HSE06 gives Al₄Sb₃As (space group R3̄m) an average DOS within approximately ±0.2 eV of the Fermi level of 0.362 states/eV per atom.

HISS predicts that Ag₆Si (space group C2/m) has an average DOS within approximately ±0.2 eV of the Fermi level of 0.205 states/eV per atom.

GGA-PBEsol predicts that anti-CdI2-type Ti2O (space group P-3m1) (+1% uniaxial strain along [1-100]) has an average DOS within approximately ±0.2 eV of the Fermi level of 0.365 states/eV per atom, a mean magnitude of the group velocity on the Fermi surface of 3.636 10⁵ m/s, an E_strain of 0.979 meV atom⁻¹ and a tension-positive uniaxial stress of 2.672 GPa.

HSE06 gives Ta2ZrGe6 (space group C222) an average DOS within approximately ±0.2 eV of the Fermi level of 0.196 states/eV per atom.

GGA-PBEsol predicts that Co₃Si (space group P6₃/mmc) (uniaxial ε_[0001] = +2.4%, ε⊥ = 0) has an average DOS within approximately ±0.2 eV of the Fermi level of 1.164 states/eV per atom, an E_strain of 9.039 meV atom⁻¹ and a tension-positive uniaxial stress of 11.54 GPa.

r²SCAN predicts that TiTaNb2 (space group Pmmm) has an average DOS within approximately ±0.2 eV of the Fermi level of 1.561 states/eV per atom, a mean magnitude of the group velocity on the Fermi surface of 4.080 10⁵ m/s, a Drude ħω_p (rms average over x, y and z) of 7.333 eV and a product of resistivity and electron mean free path, averaged over directions of 4.683 10⁻¹⁶ Ω m².

PBEsol+SOC predicts that Ca₂PtAuP₂ (space group P6̄m2) ((001) in-plane biaxial strain of +4.5%, no out-of-plane cell relaxation) has an average DOS within approximately ±0.2 eV of the Fermi level of 0.322 states/eV per atom.

AM05 predicts that ZrPd (space group Cmcm) has an average DOS within approximately ±0.2 eV of the Fermi level of 0.723 states/eV per atom and a mean magnitude of the group velocity on the Fermi surface of 2.815 10⁵ m/s.

HSE06 predicts that LiNiP (space group P4/nmm) has an average DOS within approximately ±0.2 eV of the Fermi level of 0.487 states/eV per atom.

r²SCAN+D3(BJ) gives Zr₂N (space group P3̄1m) (in the Zr₂O lattice) an average DOS within approximately ±0.2 eV of the Fermi level of 0.796 states/eV per atom.

HSEsol predicts that ZrNbV2Ge2 (space group P4mm) has an average DOS within approximately ±0.2 eV of the Fermi level of 0.284 states/eV per atom.

SCAN predicts that BaSrZrNbO6 (space group F-43m) has an average DOS within approximately ±0.2 eV of the Fermi level of 0.225 states/eV per atom.